First-principles data

Q: What does HSE06 on r2SCAN geometries give for an O atom (bonded to 3 Ga; 3.92 Å from the defect) at interstitial H (charge +1; as a hydroxyl; nearest metals Ga at 2.4 Å, Ga at 2.4 Å, Ga at 2.8 Å, Ga at 3.0 Å and Ga at 3.1 Å) in amorphous gallium zinc oxide with an atomic Ga:Zn ratio of 5:1 (remark: such values missed their lab check; a learned potential made the glass)?
A: The C_Q(¹⁷O) is 5.78 MHz.

Task: estimate the rev-vdW-DF2 result for the band of the O-H stretch of OH bonded to Hf (the 2nd highest in wavenumber of 3 such; one mode per cell) at the reacting site before the step Hf-O-H* + InMe3 → Hf-O-InMe2* + CH4 (earlier: HfCl4 binds at O-H and loses Cl as HCl, then H2O replaces the grafted group's Cl with OH, releasing HCl (three times)) on α-cristobalite SiO2(101) with 4.9 single silanols per nm² (1.6 nm² cell).
Answer: mean length of the bonds involved in the stretch 0.969 angstrom

Q: What does RPBE on rescaled rev-vdW-DF2 geometries give for one S atom filling a single Si vacancy 0.4 Å beneath the Sc-terminated (010) facet of ScSi (axes labelled so that c < a < b, relaxed S sits off its lattice site) (remark: the same calculation in rev-vdW-DF2 missed its lab check on pure metals; reference state: run without spin, though it may be magnetic)?
A: The energy of segregation from the corresponding site 5.4 Å deep to this site (negative if favorable) is -1.42 eV.

Q: What does HSE06 on r2SCAN geometries give for an O atom (bonded to 1 Ga and 2 Zn at 1.82 to 1.95 Å) (the 2nd highest in coupling of 3 such) in amorphous gallium zinc oxide with an atomic Ga:Zn ratio of 1:1 (pristine structure from quench run 5) (remark: such values missed their lab check; a learned potential made the glass)?
A: The C_Q(¹⁷O) is 4.60 MHz.